Calculated properties

Q: What does PBEsol+SOC give for Y2PdZnO6 (space group R-3)?
A: The m_h* (harmonic average over directions) is 1.649 m_0.

Task: estimate the r2SCAN result for Sr2MgSe3 (space group Immm).
Answer: m_h* (harmonic average over directions) 0.478 m_0 and median optical excitation energy 6.268 eV

Q: What does PBEsol give for CdIn₂SiP₄ (space group I4̄2m)?
A: The m_h* (harmonic average over directions) is 0.337 m_0, the polycrystalline shear modulus in the Voigt-Reuss-Hill approximation is 35.48 GPa, the E_VRH is 91.73 GPa, the elastic stiffness coefficient c11 is 107.6 GPa, the elastic stiffness coefficient c12 is 55.85 GPa and the elastic stiffness coefficient c13 is 59.27 GPa.

Q: What does PBEsol give for Fr2NbSeI4Cl (space group I4mm) (remark: doubtful)?
A: The m_h* (harmonic average over directions) is 0.714 m_0.

Task: estimate the PBEsol result for ordered Sc₀.₂₅In₀.₂₅Al₀.₅N (space group P2/m) (remark: doubtful).
Answer: m_h* (harmonic average over directions) 0.551 m_0

Task: estimate the WC result for Mg2PH (space group R-3m) (remark: doubtful).
Answer: m_h* (harmonic average over directions) 0.468 m_0

Q: What does r2SCAN+D3(BJ) give for magnesium manganese oxide (MgMn₂O₈) (space group P3̄m1) (remark: doubtful)?
A: The m_h* (harmonic average over directions) is 2.565 m_0.

Q: What does r2SCAN give for lithium rhenium oxide (LiReO₄) (space group I4̄) (remark: doubtful)?
A: The m_h* (harmonic average over directions) is 3.929 m_0.

Q: What does r2SCAN give for Ba2TiPbO6 (space group Fm-3m) (remark: doubtful)?
A: The m_h* (harmonic average over directions) is 1.229 m_0.

Q: What does r2SCAN give for ordered Zn₀.₅Cd₀.₅Sb₂ (space group Pc)?
A: The m_h* (harmonic average over directions) is 0.370 m_0, the highest Gamma-point phonon wavenumber of the calculated cell is 197.2 cm⁻¹ and the energy of mixing ΔE_mix (reference states: ZnSb₂ and CdSb₂, both in space group Pna21) is 7.025 meV atom⁻¹.

Q: What does PBEsol give for ScInSe₂O₆F₂ (space group Pm)?
A: The m_h* (harmonic average over directions) is 1.638 m_0.

Q: What does r2SCAN give for yttrium indium gallium nitride (YIn₆GaN₈) (space group P3m1)?
A: The m_h* (harmonic average over directions) is 0.320 m_0.